Task: estimate the DFT-PBEsol result for C15 TaCo2 (space group Fd-3m).
Answer: average DOS within approximately ±0.2 eV of the Fermi level 1.534 states/eV per atom, spin polarization around the Fermi energy -12.48 % and largest local spin magnetic moment μ_spin 0.210 Bohr magnetons

Task: estimate the DFT (r2SCAN) result for ordered PtGe0.25Si0.75 (space group Pm, #6) (under biaxial strain of -1.2% in the (100) plane).
Answer: average DOS within approximately ±0.2 eV of the Fermi level 0.233 states/eV per atom, strain energy E_s 4.255 meV per atom and half-trace of the in-plane stress tensor (compression negative) -3.546 GPa

Q: What does DFT-PBEsol give for RuNi2Cu2 (space group C2/m)?
A: The average DOS within approximately ±0.2 eV of the Fermi level is 1.140 states/eV per atom, the spin polarization around the Fermi energy is -19.71 % and the largest local spin magnetic moment μ_spin is 0.925 Bohr magnetons.

Q: What does RPBE give for HfNb3 (space group P-6m2, #187)?
A: The average DOS within approximately ±0.2 eV of the Fermi level is 1.430 states/eV per atom and the mean Fermi speed is 3.529 10⁵ m/s.

Task: estimate the DFT (LDA) result for a two-dimensional crystal of tantalum(IV) oxide (TaO2).
Answer: average DOS within approximately ±0.2 eV of the Fermi level 0.627 states/eV per atom

Q: What does DFT-PBE give for AuIn (space group Cmmm, #65)?
A: The average DOS within approximately ±0.2 eV of the Fermi level is 0.366 states/eV per atom and the total-energy difference E − E_P4/mmm is -10.01 meV per atom.

Task: estimate the BLYP result for CaY2CrO6 (space group R-3).
Answer: average DOS within approximately ±0.2 eV of the Fermi level 0.562 states/eV per atom, spin polarization around the Fermi energy 100 % and largest local spin magnetic moment μ_spin 1.883 Bohr magnetons

Q: What does PBEsol+D3(BJ) give for AgInCuSn (space group Pm, #6) (pressure: 1 GPa)?
A: The average DOS within approximately ±0.2 eV of the Fermi level is 0.358 states/eV per atom.

Task: estimate the DFT-PBEsol result for Ni2InSb (space group P2_1, #4) (pressure: 9 GPa).
Answer: average DOS within approximately ±0.2 eV of the Fermi level 0.419 states/eV per atom

Q: What does DFT (LDA) give for ordered Zr0.25Ti0.75N (space group R-3m, #166)?
A: The average DOS within approximately ±0.2 eV of the Fermi level is 0.405 states/eV per atom.

Q: What does DFT-PBEsol give for Ru7Co (space group Amm2, #38) (+0.5% axial strain in the [001] direction)?
A: The average DOS within approximately ±0.2 eV of the Fermi level is 0.950 states/eV per atom, the strain energy E_s is 0.441 meV per atom and the uniaxial normal stress (compression negative) is 2.366 GPa.

Q: What does DFT (LDA) give for MnFe2 (space group Cmmm, #65) (under biaxial strain of +1.5% in the (001) plane)?
A: The average DOS within approximately ±0.2 eV of the Fermi level is 1.364 states/eV per atom, the spin polarization around the Fermi energy is 48.12 % and the largest local spin magnetic moment μ_spin is 2.216 Bohr magnetons.

Q: What does DFT (r2SCAN) give for RuTiCN (space group P3m1)?
A: The average DOS within approximately ±0.2 eV of the Fermi level is 0.547 states/eV per atom.

Q: What does rev-vdW-DF2 give for Sn4C3Ge (space group P3m1, #156)?
A: The average DOS within approximately ±0.2 eV of the Fermi level is 0.241 states/eV per atom.

Q: What does DFT-PBE give for ordered Hf0.5Ti0.5N (space group P-6m2, #187) (lattice fixed to that of HfZrN2)?
A: The average DOS within approximately ±0.2 eV of the Fermi level is 0.313 states/eV per atom.

Task: estimate the DFT-PBE result for VNbCSi (space group R3m, #160) (under biaxial strain of -1.5% in the (0001) plane).
Answer: average DOS within approximately ±0.2 eV of the Fermi level 0.934 states/eV per atom, mean Fermi speed 3.320 10⁵ m/s, strain energy E_s 4.825 meV per atom and half-trace of the in-plane stress tensor (compression negative) -3.748 GPa

Task: estimate the PW91 result for TiGeSi (space group Fdd2, #43) (+3.6% shear, axes [100] and [001]).
Answer: average DOS within approximately ±0.2 eV of the Fermi level 0.351 states/eV per atom

Q: What does rev-vdW-DF2 give for CaCuP (space group P6_3/mmc, #194) (remark: doubtful: the average over energy may be far from the value at the Fermi level itself, and can even change the other way)?
A: The average DOS within approximately ±0.2 eV of the Fermi level is 0.070 states/eV per atom.

Task: estimate the DFT-PBEsol result for hcp Ru (space group P63/mmc) (at 4 GPa).
Answer: average DOS within approximately ±0.2 eV of the Fermi level 0.778 states/eV per atom

Q: What does DFT-PBE give for MnP-type platinum monogermanide (space group Pnma, #62) (under biaxial strain of -3.6% in the (001) plane)?
A: The average DOS within approximately ±0.2 eV of the Fermi level is 0.265 states/eV per atom.

Task: estimate the DFT-PBEsol result for a two-dimensional crystal of ZrSnSe4 (lattice fixed to that of TiSnSe4).
Answer: average DOS within approximately ±0.2 eV of the Fermi level 0.185 states/eV per atom

Task: estimate the r2SCAN+rVV10 result for ditantalum silicide (Ta2Si) (space group Fm-3m, #225).
Answer: average DOS within approximately ±0.2 eV of the Fermi level 0.568 states/eV per atom and mean Fermi speed 6.252 10⁵ m/s

Task: estimate the DFT (r2SCAN) result for zinc silicon nitride (ZnSiN2) (space group P-6m2, #187) (lattice fixed to that of ZnGeN2).
Answer: average DOS within approximately ±0.2 eV of the Fermi level 0.398 states/eV per atom

Q: What does DFT-PBE give for Hf3TiVN5 (space group Imm2, #44) (remark: doubtful)?
A: The average DOS within approximately ±0.2 eV of the Fermi level is 0.560 states/eV per atom.